five-coordinate site of α-AlF3(01-12), top Al atom (originally bonded to 5 F) carrying 1 C2H5 (the surface has 1 F fewer), 1.92 nm² cell | r²SCAN+rVV10 (remark: a state may be metastable) | Bader charge of the Al atom: 2.60 e | total net charge on the ligands (Bader): -0.73 e | displacement of the Al atom away from the surface: 0.35 Å | shortest Al-surface bond distance, d_min: 1.82 Å | number of remaining Al–surface bonds: 5
clean amorphous Al2O3 surface, top Al atom (originally bonded to 3 O) carrying 3 Cl and 1 CO (the surface has 3 H on its O atoms), 1.11 nm² cell | r²SCAN+rVV10 (remark: a state may be metastable; one patch of a glass that a learned potential made) | Bader charge of the Al atom: 2.54 e | total net charge on the ligands (Bader): -2.51 e | displacement of the Al atom away from the surface: 1.00 Å | shortest Al-surface bond distance, d_min: 1.85 Å | number of remaining Al–surface bonds: 2